Computed values

Calculations on amorphous Si<sub>0.61</sub>Ta<sub>0.39</sub>O<sub>1.238</sub>N<sub>0.638</sub> with r2SCAN (remark: a learned potential made the glass) yield a ΔE<sub>f</sub> of -2.178 eV atom⁻¹. Calculations on amorphous Ge33Se37Te30 with r²SCAN with HSE06's shift (remark: a learned potential made the glass) yield a refractive index at 1550 nm of 3.194. With r²SCAN with HSE06's shift, we obtain for amorphous (Al<sub>2</sub>O<sub>3</sub>)<sub>0.312</sub>(B<sub>2</sub>O<sub>3</sub>)<sub>0.288</sub>(SiO<sub>2</sub>)<sub>0.4</sub> (remark: a learned potential made the glass) a calculated E<sub>g</sub> (Tauc) of 6.76 eV and a refractive index at 633 nm of 1.526. Calculations on amorphous (SiO<sub>2</sub>)<sub>0.613</sub>(CaO)<sub>0.183</sub>(B<sub>2</sub>O<sub>3</sub>)<sub>0.075</sub>(MgO)<sub>0.129</sub> with r2SCAN (remark: a learned potential made the glass) yield a static relative permittivity of 6.06. Calculations on amorphous Sb<sub>40</sub>Te<sub>24</sub>S<sub>36</sub> with r²SCAN with HSE06's shift (remark: a learned potential made the glass; this method failed a lab check: Tauc gap, between like materials) yield a calculated E<sub>g</sub> (Tauc) of 1.09 eV. Calculations on amorphous Si<sub>20</sub>Te<sub>30</sub>Se<sub>50</sub> (at.%) with r²SCAN+rVV10 (remark: a learned potential made the glass) yield a gravimetric density of 4.237 g/cm^3, a Young's modulus (Y) of 13.9 GPa, an average coordination number Z of 2.44, a bond length averaged over all bonds of 2.430 Å and an energy of formation of -0.195 eV atom⁻¹. Calculations on amorphous (In<sub>2</sub>O<sub>3</sub>)<sub>0.739</sub>(WO<sub>3</sub>)<sub>0.174</sub>(ZrO<sub>2</sub>)<sub>0.087</sub> with r2SCAN (remark: a learned potential made the glass) yield a static relative permittivity of 18.7. With a learned potential, we obtain for amorphous As12Ga11Ge11Se34.3Te31.7 a specific mass of 4.831 g/cm^3, a number density of atoms of 31.56 atoms/nm³ and a MCN of 2.684. Calculations on amorphous Zr<sub>74</sub>Cu<sub>8</sub>Si<sub>18</sub> with r2SCAN (remark: a learned potential made the glass) yield a gravimetric density of 6.254 g/cm^3, an average coordination number Z of 12.1, a bond length averaged over all bonds of 3.093 Å and an energy of formation of -0.287 eV atom⁻¹. With HSE06, we obtain for amorphous (SiO<sub>2</sub>)<sub>0.753</sub>(Al<sub>2</sub>O<sub>3</sub>)<sub>0.124</sub>(SrO)<sub>0.124</sub> (remark: a learned potential made the glass) a calculated band gap including tail states of 5.69 eV. With r2SCAN, we obtain for amorphous Zr<sub>55</sub>Ni<sub>35</sub>N<sub>10</sub> (remark: a learned potential made the glass) a gravimetric density of 7.181 g/cm^3, an average coordination number Z of 11.6, a bond length averaged over all bonds of 2.873 Å and an energy of formation of -0.546 eV atom⁻¹. With r²SCAN with HSE06's shift, we obtain for amorphous Si<sub>0.58</sub>Al<sub>0.42</sub>O<sub>0.632</sub>N<sub>0.772</sub> (remark: a learned potential made the glass) a calculated E<sub>g</sub> (Tauc) of 5.03 eV and a refractive index at 633 nm of 1.847.